Task: estimate the HSE06 result for Ni₃CoTi₈ (C2/m) (remark: doubtful: a missing or small moment may come from starting with too little spin, or none).
Answer: formation energy -0.22 eV/atom

Task: estimate the r2SCAN+rVV10 result for NiPtBa₆ (P3̄1c) (remark: doubtful: it includes the strain energy of another functional's geometry).
Answer: formation energy -0.21 eV/atom

Q: What does r²SCAN give for Ti4Ta3VN4 (I4mm)?
A: The formation energy is -1.24 eV/atom.

Task: estimate the HSE06 result for TiZr₂N₂ (C2/m) (remark: doubtful: it includes the strain energy of another functional's geometry).
Answer: formation energy -1.59 eV/atom

Q: What does MACE-MPA-0 (machine-learned potential) give for Zr3TiAs4 (P3m1)?
A: The formation energy is -1.09 eV/atom.

Q: What does GGA-PBEsol give for GaBiO₃ (R3̄) (remark: doubtful: it relaxed to a cell whose proportions differ from the given one's by over 8%)?
A: The formation energy is -1.53 eV/atom.

Q: What does HSE06 give for BiCu₂SbS₂F₄ (Amm2)?
A: The formation energy is -1.35 eV/atom.

Task: estimate the GGA-PBEsol result for Bi₂SnZr₆ (P6̄2m).
Answer: formation energy -0.44 eV/atom

Task: estimate the r²SCAN result for PbMgS₂ (C2/m).
Answer: formation energy -1.11 eV/atom

Task: estimate the r²SCAN result for GaZr₃C (Cmcm).
Answer: formation energy -0.81 eV/atom

Task: estimate the MACE-MPA-0 (machine-learned potential) result for PtHoSi (Pnma).
Answer: formation energy -1.21 eV/atom

Q: What does SG4 give for In₄AgRh₅ (P4/mmm) (remark: doubtful: it includes the strain energy of another functional's geometry)?
A: The formation energy is -0.30 eV/atom.

Task: estimate the MACE-MPA-0 (machine-learned potential) result for Hg₄AuAg₃S₄ (P1̄).
Answer: formation energy -0.10 eV/atom

Q: What does PET-OMat-S (machine-learned potential) give for PdV₄ (Fmmm)?
A: The formation energy is -0.09 eV/atom.

Task: estimate the r²SCAN result for LiSeAsS (Cm).
Answer: formation energy -0.69 eV/atom

Q: What does GGA-PBEsol give for SnNiY (P6̄2m)?
A: The formation energy is -0.74 eV/atom.

Task: estimate the HSE06 result for CoRu₅Nb₄ (C2/m) (remark: doubtful: it includes the strain energy of another functional's geometry).
Answer: formation energy -0.30 eV/atom

Q: What does GGA-PBEsol give for NiPt₂Co (P4/mmm)?
A: The formation energy is -0.09 eV/atom.

Task: estimate the r²SCAN result for PtPd8Sn2 (Immm).
Answer: formation energy -0.34 eV/atom

Q: What does HSE06 give for Ni₈Ru (I4/mmm)?
A: The formation energy is -0.07 eV/atom.

Q: What does LDA give for a 2D sheet of VMoWSe₆ (Cm) (1 layer) (remark: doubtful: it includes the strain energy of another functional's geometry)?
A: The formation energy is -0.57 eV/atom.

Task: estimate the r²SCAN result for AuAsO4 (I-4).
Answer: formation energy -0.76 eV/atom

Task: estimate the r²SCAN result for CoBaSe₂O₈ (C2/m).
Answer: formation energy -1.39 eV/atom

Q: What does MS0 give for Mg₄CaBa₅ (P4/mmm) (remark: doubtful: it includes the strain energy of another functional's geometry)?
A: The formation energy is -0.04 eV/atom.